Relaxed structures from a DFT study of W on Hf's site at the coherent twin boundary through the cations on (111) in HfN (Fm-3m)

They can include metastable forms and reference structures, such as a clean host or a free molecule. Learned potentials proposed many of the starting structures, and made any amorphous part.

A guest at one site (Hf125N126W), relaxed in r2SCAN:
252
Lattice="9.6 0 0 -4.8 8.3139 0 0 0 36.7369" pbc="T T T"
Hf 1.6 0.924 1.242
Hf 4.799 0.924 1.249
Hf 8.001 0.924 1.249
Hf 0.001 3.694 1.249
Hf 3.199 3.694 1.249
Hf 6.4 3.695 1.248
Hf -1.6 6.467 1.249
Hf 1.6 6.466 1.238
Hf 4.8 6.467 1.249
N -0.001 1.848 2.545
N 3.201 1.848 2.545
N 6.4 1.843 2.542
N -1.596 4.621 2.542
N 1.6 4.621 2.545
N 4.796 4.621 2.542
N -3.2 7.389 2.545
N 0.002 7.389 2.545
N 3.198 7.389 2.545
Hf 0.005 0.003 3.854
Hf 3.195 0.003 3.854
Hf 1.6 2.765 3.854
Hf 4.807 2.775 3.855
Hf 7.993 2.775 3.855
Hf 0.001 5.543 3.863
Hf 3.199 5.543 3.863
Hf 6.4 5.534 3.855
Hf 1.6 8.312 3.863
N 1.6 0.924 5.188
N 4.797 0.922 5.182
N 8.004 0.922 5.182
N 0.003 3.693 5.182
N 3.197 3.693 5.182
N 6.4 3.695 5.188
N -1.6 6.47 5.182
N 1.6 6.466 5.191
N 4.8 6.47 5.182
Hf -0.001 1.848 6.457
Hf 3.201 1.848 6.457
Hf 6.4 1.849 6.468
Hf -1.601 4.618 6.468
Hf 1.6 4.631 6.464
Hf 4.801 4.618 6.468
Hf -3.2 7.389 6.457
Hf 0.011 7.384 6.464
Hf 3.189 7.384 6.464
N 6.4 0.01 7.738
N -1.584 2.762 7.743
N 4.784 2.762 7.743
N -0.008 5.538 7.738
N 3.208 5.538 7.738
N -3.2 5.561 7.743
N 0.029 0.017 7.753
N 3.171 0.017 7.753
N 1.6 2.738 7.753
W 1.6 0.924 9.122
Hf 4.774 0.92 9.122
Hf 8.026 0.92 9.122
Hf 0.016 3.675 9.122
Hf 3.184 3.675 9.122
Hf 6.4 3.695 9.122
Hf -1.61 6.491 9.122
Hf 1.6 6.466 9.122
Hf 4.81 6.491 9.122
N 0.029 0.017 10.492
N 3.171 0.017 10.492
N 6.4 0.01 10.506
N 1.6 2.738 10.492
N -1.584 2.762 10.502
N 4.784 2.762 10.502
N -0.008 5.538 10.506
N 3.208 5.538 10.506
N -3.2 5.561 10.502
Hf -0.001 1.848 11.787
Hf 3.201 1.848 11.787
Hf 6.4 1.849 11.777
Hf -1.601 4.618 11.777
Hf 1.6 4.631 11.78
Hf 4.801 4.618 11.777
Hf -3.2 7.389 11.787
Hf 0.011 7.384 11.78
Hf 3.189 7.384 11.78
N 1.6 0.924 13.057
N 4.796 0.922 13.062
N 8.004 0.922 13.062
N 0.003 3.693 13.062
N 3.197 3.693 13.062
N 6.4 3.695 13.056
N -1.601 6.47 13.062
N 1.6 6.466 13.054
N 4.801 6.47 13.062
Hf 0.005 0.003 14.39
Hf 3.195 0.003 14.39
Hf 1.6 2.765 14.39
Hf 4.807 2.776 14.389
Hf 7.993 2.776 14.389
Hf 0.001 5.543 14.381
Hf 3.199 5.543 14.381
Hf 6.4 5.534 14.389
Hf 1.6 8.312 14.381
N -0.001 1.848 15.699
N 3.201 1.848 15.699
N 6.4 1.843 15.703
N -1.596 4.621 15.703
N 1.6 4.622 15.7
N 4.796 4.621 15.703
N -3.2 7.389 15.699
N 0.002 7.389 15.7
N 3.198 7.389 15.7
Hf 1.6 0.924 17.003
Hf 4.799 0.924 16.995
Hf 8.001 0.924 16.995
Hf 0 3.694 16.995
Hf 3.2 3.694 16.995
Hf 6.4 3.695 16.996
Hf -1.601 6.467 16.995
Hf 1.6 6.466 17.006
Hf 4.801 6.467 16.995
N 3.201 0 18.306
N 6.4 0.002 18.303
N 9.599 0 18.306
N 1.6 2.772 18.306
N 4.802 2.773 18.304
N 7.998 2.773 18.304
N -0.002 5.541 18.303
N 3.202 5.541 18.303
N 6.4 5.54 18.304
Hf -0.001 1.848 19.613
Hf 3.201 1.848 19.613
Hf 6.4 1.845 19.615
Hf -1.598 4.62 19.615
Hf 1.6 4.621 19.613
Hf 4.798 4.62 19.615
Hf -3.2 7.389 19.613
Hf 0.002 7.389 19.613
Hf 3.199 7.389 19.613
N 1.6 0.924 20.912
N 4.798 0.923 20.912
N 8.002 0.923 20.912
N 0.001 3.694 20.912
N 3.199 3.694 20.912
N 6.4 3.695 20.91
N -1.601 6.468 20.912
N 1.6 6.466 20.915
N 4.801 6.468 20.912
Hf 3.201 -0.001 22.219
Hf 6.4 0.003 22.218
Hf 9.599 -0.001 22.219
Hf -1.601 2.772 22.218
Hf 1.6 2.772 22.219
Hf 4.801 2.772 22.218
Hf -3.2 5.542 22.218
Hf -0.002 5.541 22.218
Hf 3.202 5.541 22.218
N -0.002 1.849 23.546
N 3.202 1.849 23.546
N 6.4 1.846 23.55
N -1.599 4.619 23.55
N 1.6 4.62 23.547
N 4.799 4.619 23.55
N -3.2 7.388 23.546
N 0.001 7.39 23.547
N 3.199 7.39 23.547
Hf 1.6 0.924 24.836
Hf 4.799 0.924 24.841
Hf 8.001 0.924 24.841
Hf 0.001 3.694 24.841
Hf 3.199 3.694 24.841
Hf 6.4 3.695 24.836
Hf -1.601 6.467 24.841
Hf 1.6 6.466 24.839
Hf 4.801 6.467 24.841
N 0 0 26.101
N 3.2 0 26.101
N 6.4 0.001 26.1
N -1.6 2.771 26.1
N 1.6 2.771 26.101
N 4.8 2.771 26.1
N -3.2 5.542 26.1
N -0.001 5.542 26.1
N 3.201 5.542 26.1
Hf 0 1.847 27.491
Hf 3.2 1.847 27.491
Hf 6.4 1.848 27.491
Hf -1.601 4.619 27.491
Hf 1.6 4.62 27.491
Hf 4.801 4.619 27.491
Hf -3.2 7.391 27.491
Hf 0.001 7.39 27.491
Hf 3.199 7.39 27.491
N 0 0 28.88
N 3.2 0 28.88
N 6.4 0.001 28.881
N -1.6 2.771 28.881
N 1.6 2.771 28.88
N 4.8 2.771 28.881
N -3.2 5.542 28.881
N -0.001 5.542 28.881
N 3.201 5.542 28.881
Hf 1.6 0.924 30.146
Hf 4.799 0.924 30.141
Hf 8.001 0.924 30.141
Hf 0.001 3.694 30.141
Hf 3.199 3.694 30.141
Hf 6.4 3.695 30.144
Hf -1.601 6.468 30.141
Hf 1.6 6.466 30.142
Hf 4.801 6.468 30.141
N -0.002 1.849 31.435
N 3.202 1.849 31.435
N 6.4 1.846 31.432
N -1.599 4.619 31.432
N 1.6 4.62 31.434
N 4.799 4.619 31.432
N -3.2 7.388 31.435
N 0.001 7.39 31.434
N 3.199 7.39 31.434
Hf 3.201 0 32.762
Hf 6.4 0.003 32.763
Hf 9.599 0 32.762
Hf -1.6 2.772 32.763
Hf 1.6 2.772 32.762
Hf 4.8 2.772 32.763
Hf -3.2 5.542 32.763
Hf -0.002 5.541 32.763
Hf 3.202 5.541 32.763
N 1.6 0.924 34.07
N 4.798 0.923 34.07
N 8.002 0.923 34.07
N 0.001 3.694 34.07
N 3.199 3.694 34.07
N 6.4 3.695 34.071
N -1.6 6.468 34.07
N 1.6 6.466 34.066
N 4.8 6.468 34.07
Hf -0.001 1.848 35.368
Hf 3.201 1.848 35.368
Hf 6.4 1.846 35.367
Hf -1.598 4.62 35.367
Hf 1.6 4.62 35.369
Hf 4.798 4.62 35.367
Hf -3.2 7.389 35.368
Hf 0.001 7.389 35.369
Hf 3.199 7.389 35.369
N -0.001 0 36.676
N 3.201 0 36.676
N 6.4 0.002 36.678
N 1.6 2.772 36.676
N 4.802 2.772 36.677
N 7.998 2.772 36.677
N -0.002 5.541 36.678
N 3.202 5.541 36.678
N 6.4 5.54 36.677
